Calculated properties

PET-OMat-S (machine-learned potential) gives HfSn5N8 (I-4) a shear modulus (Hill average) of 39.28 GPa, a Young's modulus (Hill average) of 104.2 GPa, an elastic constant C11 of 120.4 GPa, an elastic constant C12 of 88.33 GPa, an elastic constant C13 of 87.29 GPa and an elastic constant C33 of 131.2 GPa.